Within HSE06 on r²SCAN geometries, an O atom (bonded to 2 In and 2 Zn; 3.76 Å from the defect) at an O vacancy (charge +2; the missing O was bonded to 2 In and 1 Zn; nearest metals In at 2.0 Å, In at 2.1 Å, Zn at 2.3 Å, Ga at 3.1 Å and Zn at 3.2 Å) in amorphous InGaZnO4 of low density (5.24 g/cm³) (remark: such values missed their lab check; a learned potential made the glass; includes a lasting rearrangement of the glass) is found to have a ¹⁷O NMR quadrupolar coupling parameter C_Q of -2.34 MHz.